{"formula": "P-doped amorphous SiO2 (PSG) with eight Si atoms for every P atom (simulation cell Si₃₂P₄O₇₄)", "case": "reaction P=O + NH3 → P(NH2)-OH of one molecule with one P=O bond, at one 1.45 Å bond picked as typical, with the attacked P bonded to 4 O, and the double bond's O to 1 P", "xc": "r²SCAN+rVV10", "remark": "not checked against measurements; the glass is a bond-switching model", "energy of the molecule beside the bond before it reacts (relative to the free gas and the empty glass) [eV]": -0.45}
{"formula": "porous organosilicate glass (SiCOH) with a CH3:Si ratio of 2:3 (Si₂₇C₁₈O₄₅H₅₄ model)", "case": "reaction Si-O + HF → Si-F + H-O of one molecule with one Si-O bond, one site selected for low final-state energy, d(Si–O) = 1.63 Å, ∠Si–O–Si = 138°, attacked Si with 3 O and 1 C neighbors, leaving O with 2 Si", "xc": "r²SCAN+rVV10", "remark": "not checked against measurements; the glass is a bond-switching model", "energy of the molecule beside the bond before it reacts (relative to the free gas and the empty glass) [eV]": -0.38}
{"formula": "hydrogenated amorphous SiC with 42 atomic percent hydrogen (simulated as Si₄₀C₄₄H₆₀)", "case": "reaction Si-CH3 + HF → Si-F + CH4 of one molecule with one Si-CH3 bond, one reaction site selected for a low transition state, bond length 1.85 Å, 4 C on the attacked Si, 3 H and 1 Si on the leaving C, angles to that bond at C of 105°, 111° and 116°", "xc": "rev-vdW-DF2 on r²SCAN+rVV10 geometries", "remark": "not checked against measurements; the glass is a bond-switching model", "energy of the molecule beside the bond before it reacts (relative to the free gas and the empty glass) [eV]": -0.42}
{"formula": "fluorosilicate glass (SiOF) with 7% F (modelled as Si36F8O68)", "case": "reaction Si-F + H2 → Si-H + HF of one molecule with one Si-F bond, at one 1.59 Å bond picked for a low transition state, with the attacked Si bonded to F at 1.59, O at 1.61, O at 1.61 and O at 1.61 Å, and the leaving F to 1 Si", "xc": "PBE0-D3(BJ) on r²SCAN+rVV10 geometries", "remark": "not checked against measurements; the glass is a bond-switching model", "energy of the molecule beside the bond before it reacts (relative to the free gas and the empty glass) [eV]": -0.13}